the product complex of the gas-phase ligand exchange Sb(N(CH3)2)3 + AlH3 → SbH(N(CH3)2)2 + AlH2(N(CH3)2) (multiplicity = 1) was studied in ωB97X-D3(BJ), where its Al-N distance (bond that the reaction forms) equals 1.87 Å and its Al-N Mayer bond order (bond that the reaction forms) equals 0.79.
an intermediate of the gas-phase ligand exchange Ta(N(CH3)2)5 + Al(CH3)3 → Ta(N(CH3)2)4(CH3) + Al(N(CH3)2)(CH3)2 (on the singlet surface, new bonds made with the old ones still present) was studied in ωB97X-D3(BJ), where its Al-N distance (bond that the reaction forms) equals 1.94 Å and its Al-N Mayer bond order (bond that the reaction forms) equals 0.61.
aqueous-phase Al(OH)F(H2O)-NHAl(OH)2(H2O) (reactant state, dash marks the bond to be attacked) was studied in B3LYP-D4/C-PCM, where its Al-N distance (bond to the leaving group) equals 1.918 Å.